Computed values

Compound; Case; Theory; Remark; Result
bare CoSi2(111) slab whose topmost trilayer is Si–Co–Si; S atom (bonded to 2 H, and to Co of the surface) of intact adsorbed H2S, θ = 0.91 nm⁻²; RPBE ΔSCF on r2SCAN+rVV10 geometries; "its lab check passed, but had no case like this; at best metastable, as a reacted form is lower"; core-level S 2p3/2 binding energy (from the Fermi level, calibrated to one measured line) 163.86 eV
fcc Rh; -; DFT (r2SCAN); not checked against measurements; "share of the Fermi surface area (closed electron pockets) 79 %; share of the Fermi surface area (closed hole pockets) 21 %"
gaseous BMe2(StBu); -; PBE0-D3(BJ); -; "dipole moment 1.55 D; HOMO energy -7.19 eV; calculated HOMO-LUMO gap 6.94 eV; zero-point energy 529.0 kJ/mol; standard entropy at 298 K 434 J/(mol K); harmonic wavenumber of the strongest infrared band 1106 cm-1"
N(CH3)3(ads) on Cu(111); -; rev-vdW-DF2; -; "zero-point energy change on adsorption 0.05 eV; net Bader charge on the adsorbate 0.05 e; work function change on adsorption (one adsorbate per 0.9 nm²) -1.11 eV; highest harmonic wavenumber of the adsorbate 3005 cm-1"
dissociative electron capture by gaseous SbFBr2 to give SbBr2⁻ and atomic fluorine; -; ωB97M-V//ωB97X-D3(BJ); "not checked against measurements; a ground state's spin is unsure"; thermochemical threshold energy at 0 K 2.55 eV
orthorhombic Pca2₁ HfO2; (111) film, ε_xx = ε_yy = 0%, lowest unconstrained switching pathway found, 32 f.u. switched; DFT-LDA; not checked against measurements; switching barrier 61.1 meV per formula unit
fluorine-on-oxygen substitutional defect in amorphous indium-gallium-zinc oxide (In:Ga:Zn molar ratio of 4:1:1); fourfold oxygen site, In–O bonds of 2.12, 2.15, 2.17 and 2.20 Å before substitution, ε_F at the CBM, ½F2 and ½O2 as references; HISS; "a learned potential made the glass; not checked against measurements; one site in one model; includes a lasting rearrangement of the glass"; formation energy (charge -1) 0.94 eV
SiH-covered Si-terminated IrSi(011) (cell axes b < a < c); 1.57 nm² of surface per periodic cell; rev-vdW-DF2; at best metastable in rev-vdW-DF2; "work function (5.1 per nm²) 4.28 eV; mean Bader charge per adsorbate (5.1 per nm²) 0.55 e; work function (10.2 per nm²) 4.55 eV; mean Bader charge per adsorbate (10.2 per nm²) 0.30 e"
AlCl3 adsorbed on bare Si0.5Ge0.5(100), with buckled dimers (p(2×2)); coverage 0.82 per nm², intact; HSE06-D3//r2SCAN+rVV10; "the same calculation in r2SCAN+rVV10 missed its lab check; one random arrangement of the alloy"; adsorption energy (against half a free Al2Cl6 molecule) -1.51 eV
low-density SiO2 glass; one Kr atom; transition-state theory on r2SCAN+rVV10; "not checked against measurements; the glass is a bond-switching model; may hold only below about 10^5 Pa; uncertain by an order of magnitude or more; a real film may be far more permeable"; log10 of the permeability in mol/(m s Pa) (dilute gas, 25 °C, median over 5 cells) -16.5
V_O with added H near the a-SiO2/a-InGaZnO4 interface; within non-crystalline InGaZnO4, 6.3 Å from interface no. 2; hybrid DFT (HSE06); "one site in one model; an unsure charge correction; a lower structure may be missing; the passivant doesn't stay bonded at the defect; not checked against measurements"; "binding energy (positive if bound) relative to interstitial H 6.0 Å into the amorphous InGaZnO4 (Fermi level at the VBM of amorphous InGaZnO4) -0.07 eV; binding energy (positive if bound) relative to interstitial H 6.0 Å into the amorphous InGaZnO4 (Fermi level at mid-gap of amorphous InGaZnO4) -0.07 eV; binding energy (positive if bound) relative to interstitial H 6.0 Å into the amorphous InGaZnO4 (Fermi level at the CBM of amorphous InGaZnO4) -0.07 eV"
interstitial hydrogen close to the interface of o-Hf0.5Zr0.5O2(100) with amorphous SiO2; site in a-SiO2 at 2.8 Å from interface no. 2, bound to 1 O in the +1 state and to 1 Si plus 1 Zr in the -1 state; HISS; "one site in one model; its depth differs with its charge; the same calculation in HSE06 missed its lab check"; transition level above valence band of orthorhombic Hf0.5Zr0.5O2 (+1/-1) 4.36 eV
gas-phase dissociation WCp(CO)(NO)⁻ → W(CO)(NO) + Cp⁻; -; ωB97M-V//ωB97X-D3(BJ); "not checked against measurements; the double hybrid and the other functionals disagree"; dissociation energy at 0 K 5.02 eV
OH-terminated amorphous Ta2O5 (4.7 OH nm⁻²); bis(dimethylamino)dimethylsilane adsorbed, 1.27 nm² supercell, gas pressure 10 Pa; transition-state theory on ωB97M-V//r2SCAN+rVV10; "not checked against measurements; one patch of a glass that a learned potential made; the slab has a lower form"; log10 of the equilibrium fractional coverage by the intact molecule, ignoring reactions (250 °C) -3.9
gas-phase insertion MoH2Cp2 + SiH2 → MoH(SiH3)Cp2; -; r2SCAN-D4//ωB97X-D3(BJ); the same calculation in ωB97M-V missed its lab check on transition metals' reaction enthalpies; reaction enthalpy at 298 K -280.2 kJ/mol
one Kr atom on free-standing monolayer h-BN with a six-atom hole (one ring) whose 6 rim atoms each carry one H; -; r2SCAN+rVV10; r2SCAN+rVV10 missed its lab check on the few such cases measured; "energy relative to the free gas (at the transition state for passing through) 2.12 eV; adsorption energy (in its physisorption well, negative if bound) -0.136 eV; barrier to pass through the sheet from its physisorption well 2.26 eV"